Simulation summary

## CuCd2TeO6 [C2/m]
DFT-r2SCAN results
effective mass of electrons along the crystallographic b axis: 0.74 m_0
electron m* at 11° relative to the a–b plane normal: 0.92 m_0
electron effective mass at 11° from the a axis: 1.2 m_0

## BaZnOSe [P3m1]
DFT-r2SCAN results
electron eff. mass (ab plane): 0.17 m_0
electron mass parallel to the c-axis: 0.57 m_0

## Ca₂AgO₂(AsO₄) [Cmc2₁]
DFT-r2SCAN results
electron mass parallel to the c-axis: 0.81 m_0
me*[100]: 8.2 m_0

## LiMnGaF₆ [P3̄1c]
r2SCAN+U results
electron eff. mass (ab plane): 0.58 m_0
electron mass parallel to the c-axis: 0.59 m_0

## Na₂CuV₂O₄F₆·2H₂O [P2₁/c]
DFT-r2SCAN results
effective mass of electrons along the crystallographic b axis: 16 m_0

## KZrF₅·H₂O [P2₁/c]
DFT-r2SCAN results
me*[100]: 8.5 m_0

## NaAgS₂O₃·H₂O [Pc]
DFT-r2SCAN results
electron effective mass at 15° from the a axis: 0.36 m_0
electron m* at 15° relative to the a–b plane normal: 0.47 m_0
effective mass of electrons along the crystallographic b axis: 0.71 m_0

## K2BaCd2H8 [R-3m]
DFT-r2SCAN results
electron eff. mass (ab plane): 0.61 m_0
electron mass parallel to the c-axis: 5.1 m_0

## C24H24N2O12 [P-1]
r2SCAN+rVV10 results
electron effective mass me* at 2° to [11̄0]: 32 m_0

## Pt₂BrCl [R3m]
r2SCAN+rVV10 results
electron eff. mass (ab plane): 0.76 m_0
electron mass parallel to the c-axis: 0.92 m_0

## MgBeB₁₄ [Imma]
DFT-r2SCAN results
me*[100]: 0.33 m_0
effective mass of electrons along the crystallographic b axis: 0.41 m_0
electron mass parallel to the c-axis: 2.7 m_0

## K3TaTeSe3 [R3m]
r2SCAN+rVV10 results
electron eff. mass (ab plane): 1.8 m_0
electron mass parallel to the c-axis: 0.89 m_0

## Li₃AsSe₄ [Pmn2₁]
DFT-r2SCAN results
electron mass parallel to the c-axis: 0.64 m_0
me*[100]: 0.71 m_0
effective mass of electrons along the crystallographic b axis: 5.8 m_0

## CuScTe₂ [R3m]
r2SCAN+rVV10 results
electron eff. mass (ab plane): 0.51 m_0
electron mass parallel to the c-axis: 1.1 m_0

## β-NiUO₄
r2SCAN+U results
effective mass of electrons along the crystallographic b axis: 6.0 m_0
electron mass parallel to the c-axis: 8.7 m_0
me*[100]: 31 m_0

## BaInBrCl2 [P21/m]
r2SCAN+rVV10 results
effective mass of electrons normal to the (100) plane: 0.55 m_0
effective mass of electrons along the crystallographic b axis: 1.2 m_0
electron mass parallel to the c-axis: 7.4 m_0

## DyPaMoO₆ [P4₂nm]
DFT-r2SCAN results
electron eff. mass (ab plane): 15 m_0
electron mass parallel to the c-axis: 7.9 m_0

## Rh₃SBr₇ [P3m1]
r2SCAN+rVV10 results
electron eff. mass (ab plane): 1.0 m_0
electron mass parallel to the c-axis: 1.6 m_0

## CsAlSi₃O₈ [P1̄]
DFT-r2SCAN results
mn* at 12° to the bc-plane normal: 0.46 m_0
conduction-band effective mass normal to that direction: 0.50 m_0

## Pb₂NpO₅ [Immm]
DFT-r2SCAN results
me*[100]: 1.6 m_0
effective mass of electrons along the crystallographic b axis: 15 m_0
electron mass parallel to the c-axis: 27 m_0

## TlAuI₃ [C2/m]
r2SCAN+rVV10 results
electron mass parallel to the c-axis: 0.17 m_0
effective mass of electrons along the crystallographic b axis: 0.40 m_0
effective mass of electrons normal to the (100) plane: 25 m_0

## BaMg2Zr2O7 [I4/mmm]
DFT-r2SCAN results
electron eff. mass (ab plane): 0.40 m_0
electron mass parallel to the c-axis: 9.6 m_0

## TiV₃(PO₄)₆ [R3]
r2SCAN+U results
electron eff. mass (ab plane): 6.1 m_0
electron mass parallel to the c-axis: 8.8 m_0

## Ca₄Cu₃Zn₂P₅ [P6₃/mmc]
DFT-r2SCAN results
electron eff. mass (ab plane): 0.69 m_0
electron mass parallel to the c-axis: 1.8 m_0

## barium yttrium niobate (Ba₂YNbO₆) [I4/m]
DFT-r2SCAN results
electron eff. mass (ab plane): 1.0 m_0
electron mass parallel to the c-axis: 0.57 m_0

## NpH₄I₅ [P1]
r2SCAN+rVV10 results
mn* at 9° to the bc-plane normal: 2.0 m_0
electron effective mass me* at 13° to [011]: 5.8 m_0
electron effective mass me* (13° off the b-axis): 22 m_0

## Pu2I2Cl3 [C2/m]
r2SCAN+rVV10 results
effective mass of electrons along the crystallographic b axis: 16 m_0
electron m* at 2° relative to the a–b plane normal: 17 m_0
electron effective mass at 2° from the a axis: 47 m_0

## Rb₂WCl₄F₂ [C2/m]
r2SCAN+U+rVV10 results
me*[100]: 12 m_0
effective mass of electrons along the crystallographic b axis: 30 m_0

## C₁₆H₁₂BrMnN₂O₃S [P1̄]
r2SCAN+rVV10 results
electron effective mass at 3° from the a axis: 6.8 m_0
effective electron mass at 6° to the b* axis: 29 m_0

## Ag5Br2F5 [P-1]
DFT-r2SCAN results
electron m* at 10° relative to the c axis: 1.3 m_0
electron effective mass me* at 13° to [110]: 4.8 m_0
mn* at 20° to the bc-plane normal: 23 m_0

## Hg3CdS4 [Pmn21]
r2SCAN+rVV10 results
me*[100]: 0.051 m_0
effective mass of electrons along the crystallographic b axis: 0.052 m_0
electron mass parallel to the c-axis: 0.056 m_0

## Ba₂AlMoO₆ [C2/m]
r2SCAN+U results
me*[100]: 3.0 m_0
effective mass of electrons along the crystallographic b axis: 9.4 m_0